Calculated properties

orthorhombic CaVO3 in Pnma was studied in r²SCAN+U, where its cell volume per atom equals 10.8 A^3/atom.
OsNb4N3H2 in P-6m2, No. 187 was studied in r²SCAN, where its E_f equals -0.83 eV per atom.
Within r²SCAN, Hf2Al3C4 in R-3m, No. 166 is found to have a net spin moment of 0.00 Bohr magnetons per atom.
CaLaH5 in R3m was studied in a learned potential, where its energy of the lowest competing structure from a structure search relative to this crystal (both relaxed with an MLIP only) equals -20 meV atom⁻¹.
KNiTeO6 in P312, No. 149 was studied in r²SCAN+rVV10, where its density equals 4.16 g/cc, its ΔE vs. competing phases equals 122 meV atom⁻¹, its cohesive energy equals 3.91 eV per atom and its density of states at the Fermi level equals 0.35 per eV per atom.
Th3O4S2 in P4/nmm, No. 129 was studied in HSE, where its calculated minimum vertical gap between the valence and conduction bands equals 2.25 eV.
Within r²SCAN, NaDyTi2O6 in Imm2, No. 44 (remark: 4f moments left out) is found to have a net spin moment of 0.00 Bohr magnetons per atom.
LuAuIn in F-43m, No. 216 was studied in r²SCAN, where its incompressibility equals 88 GPa.
B2 CsAu was studied in r²SCAN, where its E_f equals -0.36 eV per atom.
Tl3TaSe4 in I-43m was studied in r²SCAN with spin-orbit coupling, where its r²SCAN band gap including spin–orbit coupling equals 2.02 eV.
Within r²SCAN, Cs3LiPb4 in Cmcm, No. 63 is found to have a density of 5.38 g/cc and a cohesive energy of 2.24 eV per atom.
Li3TaO4 in Pmn2_1, No. 31 was studied in GGA-PBE, where its density equals 4.74 g/cc, its ΔE vs. competing phases equals 9 meV atom⁻¹ and its cohesive energy equals 5.68 eV per atom.
WNBr3 in P-1, No. 2 was studied in r²SCAN+rVV10, where its density equals 5.26 g/cc, its ΔE vs. competing phases equals 0 meV atom⁻¹ and its cohesive energy equals 4.10 eV per atom.
Within r²SCAN, NaLi2AsS4 in Pmn2_1, No. 31 is found to have a density of 2.29 g/cc and a cohesive energy of 3.31 eV per atom.
RbS in P63/mmc was studied in r²SCAN+rVV10, where its E_f equals -1.10 eV per atom.
Sc2CuGa3 in P3m1 was studied in r²SCAN, where its cell volume per atom equals 17.2 A^3/atom.